DFT results

Calculations on As substituting for Si in FeAl3Si2 in Pbcn (1 in 8) with r²SCAN yield a substitutional energy of 0.0 eV. Calculations on Sb substituting for P (site 3 of 4) in In2PAs in P3m1 (1 in 12) with OFR2 (remark: doubtful: it includes the strain energy of another functional's geometry) yield a substitutional energy of 0.4 eV.